Simulation summary

Q: What does DFT-r2SCAN give for AlSi$_4$C$_4$N (space group R3m, No. 160) (temperature: 300)?
A: The lattice thermal conductivity along the c axis at 300 K (BTE, r2SCAN) is 190.33 W/m·K.

Q: What does Boltzmann equation in r2SCAN+rVV10 give for PbInSeI (space group R3m, No. 160)?
A: The relative coherence contribution to the lattice thermal conductivity at 300 K (BTE, r2SCAN) is 17.00 %, the ratio of maximum to minimum directional lattice thermal conductivity at 300 K from the Boltzmann transport equation with the r2SCAN functional is 1.20, the lowest principal lattice thermal conductivity at 300 K from the phonon Boltzmann equation with r2SCAN force constants is 0.68 W/m·K, the average relative linewidth ⟨Γ/ω⟩ at 300 K from the r2SCAN phonon Boltzmann equation is 7.40 % and the mean phonon thermal conductivity κ$_{ph}$ at 300 K calculated using r2SCAN with van der Waals corrections is 0.77 W/m·K.

Task: estimate the Boltzmann equation in PET-MAD, on a structure that the potential relaxed and DFT didn't result for CaCo2O4 (space group P21/m) (temperature: 300).
Answer: coherence (tunnelling) conductivity normalised to total κ$_L$ at 300 K (BTE, MLIP force constants) 1.19 %, relative contribution of four-phonon processes to the scattering of heat-carrying modes at 300 K, from the Boltzmann transport equation with a machine-learned potential 3.7 %, Λ$_{50}$ at 300 K (phonon BTE, MLIP) 43.3 nm, lattice contribution to the a-axis thermal conductivity at 300 K (MLFF + BTE) 34.75 W/m·K, lattice thermal conductivity along the b axis at 300 K from the Boltzmann transport equation with a machine-learning potential 32.18 W/m·K and κ$_{ph}$ ∥ c (300 K, BTE, ML potential) 14.43 W/m·K

Q: What does r2SCAN, of the electrons alone, at long wavelengths give for beta-V$_2$O$_5$?
A: The birefringence magnitude is 0.633 and the refraction index is 2.472.
Measurements on V2O5 (Pmmn) find a refractive index of 2.42.

Task: estimate the r2SCAN+rVV10 result for defect pyrochlore CsW$_2$O$_6$.
Answer: maximum magnetic moment on an individual atom 0.23 Bohr magnetons, magnetisation μ$_{0M}$ 0.09 T, Fermi-level spin polarization magnitude 100 % and E(lowest non-FM order) − E(FM) 12 meV per magnetic atom

Q: What does r2SCAN+rVV10 give for MgCd$_2$P$_2$ (space group P-3m1, No. 164)?
A: The ρ is 5.08 g/cc and the cohesive energy is 2.62 eV atom⁻¹.

Q: What does DFT-r2SCAN give for the (010) LiAl$_3$Si$_6$ surface (space group Cmmm, No. 65)?
A: The E$_{surf}$ is 0.62 J/m^2.

Q: What does Meep, on r2SCAN+rVV10 with the gap of HSE06 give for Ba$_3$Se$_4$ (space group C2/m, No. 12)?
A: The wire-grid polarisation extinction ratio for 193 nm light is 34.4 dB and the TM transmittance of the wire-grid polarizer at 193 nm is 22 %.

Q: What does DFT-r2SCAN give for the (10-10) CaV$_2$O$_6$ surface (space group P-3, No. 147)?
A: The E$_{surf}$ is 0.48 J/m^2.

Q: What does r2SCAN, for the best-conducting or the mean polarisation give for Cu2In9N8 (space group I-4m2)?
A: The photon energy at which the imaginary part of the interband dielectric function reaches 1 (highest-conductivity polarization or polarization average) is 0.59 eV and the E$_{pl}$ of the lowest plasmon mode (best-conducting or average polarization) is 0.50 eV.

Task: estimate the DFT-r2SCAN result for TiMnFeSi (space group F-43m).
Answer: heat of formation -0.41 eV atom⁻¹

Q: What does DFT-r2SCAN give for the (11-21) AlSnSbO$_6$ surface (space group P312, No. 149)?
A: The E$_{surf}$ is 1.74 J/m^2.